{"formula": "amorphous SiO2 with a surface OH density of 4.1 nm⁻²", "case": "band of the Hf-Cl stretch of Cl bonded to Hf (one mode per cell) at the reacting site before the step O-H* + (O)2HfCl2* → (O)3HfCl* + HCl (earlier: HfCl4 binds at O-H and loses Cl as HCl, then the grafted group loses Cl as HCl to another O-H), 1.5 nm² surface cell", "xc": "GGA-PBEsol", "remark": "not checked against measurements; one small patch, and a learned potential made the glass; less sure, as it couples to atoms that were held", "IR intensity per cell from the dynamic dipole normal to the surface [km/mol]": 44}
{"formula": "clean Si(001)-2×1", "case": "band of the symmetric Si-Cl stretch of Cl bonded to Si (one mode per cell) at the reacting site after the step SiH2Cl2(g) → SiHCl2* + H* (at neighbouring atoms of two dimers in one row (bare Ge and bare Ge)), 2.4 nm² cell", "xc": "rev-vdW-DF2", "remark": "not checked against measurements; the product may have lower forms", "IR intensity per cell from the dynamic dipole normal to the surface [km/mol]": 12}